Computed values

When Pt(111) with adsorbed PtF5 is calculated with rev-vdW-DF2, the shortest Pt-Pt bond length at the adsorbate/surface interface is 2.54 angstrom, the minimum adsorbate–surface F–Pt distance is 2.20 angstrom and the longest Pt-F bond length in the adsorbate is 2.01 angstrom.